Task: estimate the PBEsol+DMFT result for CuNi5Sb2 (I4/mmm, #139).
Answer: largest screened d-shell local moment in the paramagnetic phase 0.126 μ_B, instantaneous d-shell moment (maximum over sites) 0.984 μ_B and quasiparticle mass enhancement 1.478

Task: estimate the PBEsol+DMFT result for MnCo2Al (Fm-3m).
Answer: largest screened d-shell local moment in the paramagnetic phase 3.190 μ_B and instantaneous d-shell moment (maximum over sites) 3.422 μ_B